First-principles data

ScSn3C3N in Pm
functional: PBEsol
transverse elastic wave velocity in the polycrystal: 3.342 km s⁻¹
Θ_D (elastic): 443.9 K

LiCuIn2Te2Se2 in Fmm2
functional: PET-OMat-S (machine-learned potential)
transverse elastic wave velocity in the polycrystal: 1.797 km s⁻¹
Θ_D (elastic): 194.3 K

NaAgTe in Cmme
functional: r2SCAN
remark: doubtful: it relaxed to a cell whose proportions differ from the given one's by over 8%
transverse elastic wave velocity in the polycrystal: 1.003 km s⁻¹
Θ_D (elastic): 105.5 K

LiCuZnSnS2Se2 in P1
functional: MACE-MPA-0 (machine-learned potential)
transverse elastic wave velocity in the polycrystal: 2.186 km s⁻¹
Θ_D (elastic): 256.9 K